## Fe$_{7}$NiRh (R3)
r2SCAN results
V/N: 12.0 Å^3/atom

## LiV$_{3}$S$_{4}$ (P$\bar{3}$m1)
r2SCAN results
formation energy from the elements: -1.34 eV per atom

## CuInGeSe$_{4}$ (I$\bar{4}$)
r2SCAN+rVV10 results
magnetic moment: 0.00 μB per atom

## Cu3Ti3I14 (P1)
r2SCAN+rVV10 results
ρ$_{calc}$: 5.01 g cm⁻³
decomposition energy (negative if stable): 42 meV atom⁻¹
cohesion energy: 3.00 eV per atom